## Fe<sub>5</sub>Ir (010) (space group Cmmm, No. 65), 13.0 Å thick layer
PBEsol results
work function: 3.93 eV

## Sn3Ge4 (space group P-1), Si substituting for Sn (site 3 of 3), 1 in 12
LDA results
remark: doubtful: it includes the strain energy of another functional's geometry
substitution energy: 0.11 eV

## Ba<sub>2</sub>IrS<sub>6</sub>Sr<sub>2</sub> (space group R32, No. 155)
r²SCAN results
energy of formation: -1.79 eV per atom

## In3AlO6 (space group P-6m2), neutral O vacancy (next to 3 Al), 30-atom cell, from the pure elements
SevenNet-0 (machine-learned potential) results
defect formation energy: 4.39 eV

## CoFe<sub>2</sub> (10-10) (space group P-3m1, No. 164), 3.4 Å thick layer
PBEsol+DMFT results
largest lasting moment of a d shell in the paramagnet: 2.690 μB
largest instantaneous moment of a d shell: 2.860 μB

## BGaPSb (space group P3m1, No. 156), neutral Sb monovacancy, cell size N<sub>atoms</sub> = 36
PBEsol results
remark: doubtful: the moment doesn't fit the electron count, so bands are partly filled on this k-mesh
net spin moment of the cell: 0.500 μB
largest spin moment on one atom: 0.058 μB

## CdMg<sub>3</sub>O<sub>6</sub>Zn<sub>2</sub> (space group Pmm2, No. 25), Cu on the Zn site (site 1 of 2), 1 of 8 replaced
HSE06 results
theoretical widest gap near the Fermi level: 2.406 eV
theoretical gap between filled and empty levels: 2.406 eV
net spin moment of the cell: 1 μB
largest spin moment on one atom: 0.782 μB

## Cl<sub>3</sub>CuNa<sub>2</sub> (space group I4/mmm, No. 139)
PBEsol results
bulk modulus: 33 GPa

## CoInTi<sub>2</sub> (space group C2/m, No. 12)
r2SCAN+rVV10 results
volume: 16.5 Å³ per atom

## Pb<sub>7</sub>Se<sub>8</sub>Sn (space group P-1, No. 2), neutral Sn on the Se site (site 4 of 4), 32-atom cell, μ<sub>i</sub> = μ<sub>i</sub>(pure element)
HSE06 results
remark: doubtful: it includes the strain energy of another functional's geometry
defect formation energy: 3.11 eV

## Ba<sub>2</sub>LaRh (space group P4/nmm, No. 129)
PBEsol results
shear modulus (Hill average): 11.67 GPa
Young's modulus (Hill average): 29.27 GPa
elastic constant C11: 48.16 GPa
elastic constant C12: 16.74 GPa
elastic constant C13: 7.95 GPa
elastic constant C33: 27.11 GPa

## Hf<sub>2</sub>S<sub>10</sub>TaZr<sub>2</sub> (space group P-3m1, No. 164), neutral S monovacancy (site 5 of 5), cell size N<sub>atoms</sub> = 45
LDA results
density of states within about 0.4 eV of the Fermi level: 0.354 states/eV per atom

## heazlewoodite (Ni<sub>3</sub>S<sub>2</sub>), (0001)-oriented surface, 7.0 Å thick layer
r²SCAN results
work function: 5.37 eV

## Cd3In2GeO8 (space group Cm)
HSE12 results
theoretical widest gap near the Fermi level: 2.270 eV
theoretical gap between filled and empty levels: 2.270 eV

## Os2B3 (space group P63/mmc), (10-10) surface, 10.1 Å film
HSE06 results
remark: doubtful: it includes the strain energy of another functional's geometry
surface energy: 2.87 J/m²

## BaInPt<sub>2</sub>Sn (space group P2<sub>1</sub>/m, No. 11)
SevenNet-0 (machine-learned potential) results
volume: 24.9 Å³ per atom

## Ge<sub>2</sub>LaNiRu (space group I-4m2, No. 119)
r²SCAN results
density of states within about 0.2 eV of the Fermi level: 0.522 states/eV per atom

## LaLiPtSn (space group F-43m, No. 216)
HSE06 results
theoretical widest gap near the Fermi level: 0.883 eV
theoretical gap between filled and empty levels: 0.883 eV

## AlCuMg<sub>3</sub>Y<sub>3</sub>Zn (space group P-6, No. 174), neutral Al on the Mg site, cell size N<sub>atoms</sub> = 27
PBEsol results
density of states within about 0.4 eV of the Fermi level: 0.682 states/eV per atom

## BrI<sub>2</sub>NbO (space group C2, No. 5), neutral I monovacancy (site 1 of 2), cell size N<sub>atoms</sub> = 30
optPBE-vdW results
theoretical widest gap near the Fermi level: 0.571 eV
theoretical gap between filled and empty levels: 0.253 eV

## CuFe<sub>2</sub>Hf<sub>3</sub> (space group P4/mmm, No. 123), Pt on the Fe site, 1 of 8 replaced
PBEsol results
lattice constant a: 3.126 Å
lattice constant c: 9.615 Å
mean distance from the doped site to its 8 nearest neighbours: 2.762 Å
change in volume per atom: 1.874 %

## CNbRu (space group P4/nmm, No. 129)
r2SCAN+SOC results
density of states within about 0.4 eV of the Fermi level: 0.595 states/eV per atom

## Ag<sub>4</sub>In<sub>5</sub> (100) (space group C2/m, No. 12), 15.0 Å thick layer
HISS results
work function: 4.24 eV

## Co<sub>2</sub>CsS<sub>2</sub> (101) (space group I4/mmm, No. 139), 7.1 Å thick layer
PBEsol results
work function: 3.38 eV